| Compound | Symmetry | Functional | Remark | ΔH_mix relative to InGa2Al2Sb5 (Cm) and InGa2Al2As5 (Cm) [meV/atom] |
|---|---|---|---|---|
| InGa2Al2Sb2As3 | No. 8 | r2SCAN | doubtful: it includes the strain energy of another functional's geometry | 16.85 |